Simulation summary

| Formula | Case | Functional | Remark | Electron-impact total ionization cross section (TICS) at 50 eV [Å²] | Electron-impact total ionization cross section (TICS) at 70 eV [Å²] | Electron-impact total ionization cross section (TICS) at 100 eV [Å²] | Electron-impact total ionization cross section (TICS) at 200 eV [Å²] | Electron-impact total ionization cross section (TICS) at 500 eV [Å²] | Electron-impact total ionization cross section (TICS) at 1000 eV [Å²] |
|---|---|---|---|---|---|---|---|---|---|
| gaseous Ru(CO)4(SMe2) | name: tetracarbonyl(dimethyl sulfide)ruthenium | binary-encounter-Bethe (BEB) theory on Hartree-Fock orbitals with an ωB97M-V threshold | not checked against measurements; Hartree-Fock's electronic state may differ from DFT's | 21.4 | 23.5 | 23.6 | 19.7 | 12.0 | 7.41 |
| gaseous ZnCl(NEtMe) | name: chloro(ethylmethylamido)zinc | binary-encounter-Bethe (BEB) theory on Hartree-Fock orbitals with an ωB97M-V threshold | not checked against measurements | 14.8 | 15.8 | 15.6 | 12.7 | 7.74 | 4.81 |
| gaseous Zr(SH)3 | name: tris(sulfanyl)zirconium | binary-encounter-Bethe (BEB) theory on Hartree-Fock orbitals with an ωB97M-V threshold | not checked against measurements; Hartree-Fock's electronic state may differ from DFT's | 16.0 | 16.2 | 15.2 | 11.4 | 6.45 | 3.85 |
| gaseous SiPh(OMe)2 | name: dimethoxo(phenyl)silicon | binary-encounter-Bethe (BEB) theory on Hartree-Fock orbitals with an ωB97M-V threshold | not checked against measurements | 21.9 | 23.5 | 23.1 | 18.5 | 11.0 | 6.68 |
| gaseous Al(SiH3) | name: (silyl)aluminium | binary-encounter-Bethe (BEB) theory on Hartree-Fock orbitals with an ωB97M-V threshold | not checked against measurements | 9.28 | 8.84 | 7.87 | 5.51 | 2.94 | 1.72 |
| gaseous BMe(OEt) | name: ethoxo(methyl)boron | binary-encounter-Bethe (BEB) theory on Hartree-Fock orbitals with an ωB97M-V threshold | not checked against measurements | 10.7 | 11.5 | 11.3 | 9.09 | 5.38 | 3.27 |
| gaseous MoCp2F | name: bis(cyclopentadienyl)fluoromolybdenum | binary-encounter-Bethe (BEB) theory on Hartree-Fock orbitals with an ωB97M-V threshold | not checked against measurements; its ionization threshold is unsure; Hartree-Fock's electronic state may differ from DFT's | 25.1 | 26.8 | 26.4 | 21.3 | 12.7 | 7.75 |
| gaseous InMe(O2CH) | name: (formato)(methyl)indium | binary-encounter-Bethe (BEB) theory on Hartree-Fock orbitals with an ωB97M-V threshold | not checked against measurements | 10.1 | 11.0 | 11.1 | 9.36 | 5.84 | 3.64 |
| gaseous WS | name: tungsten monosulfide | binary-encounter-Bethe (BEB) theory on Hartree-Fock orbitals with an ωB97M-V threshold | not checked against measurements; its ionization threshold is unsure; Hartree-Fock's electronic state may differ from DFT's; a ground state's spin is unsure | 8.95 | 8.92 | 8.31 | 6.27 | 3.57 | 2.14 |
| gaseous AlMe(AsH3) | name: (arsine)(methyl)aluminium | binary-encounter-Bethe (BEB) theory on Hartree-Fock orbitals with an ωB97M-V threshold | not checked against measurements | 12.5 | 12.3 | 11.3 | 8.20 | 4.51 | 2.66 |
| gaseous [Al(NMe2)3]2 | name: tris(dimethylamido)aluminium dimer | binary-encounter-Bethe (BEB) theory on Hartree-Fock orbitals with an ωB97M-V threshold | not checked against measurements | 47.5 | 50.8 | 49.6 | 39.5 | 23.2 | 14.1 |
| gaseous RhH(chd) | name: (1,3-cyclohexadiene)hydridorhodium | binary-encounter-Bethe (BEB) theory on Hartree-Fock orbitals with an ωB97M-V threshold | not checked against measurements; Hartree-Fock's electronic state may differ from DFT's | 19.3 | 20.4 | 19.9 | 15.9 | 9.43 | 5.74 |